Computed values

Task: estimate the r2SCAN result for a Nb(Zr)^{×} center in ZrNbRu2 in P4/mmm, no. 123 (cell size N_atoms = 32).
Answer: average DOS within approximately ±0.4 eV of the Fermi level 0.796 states/eV per atom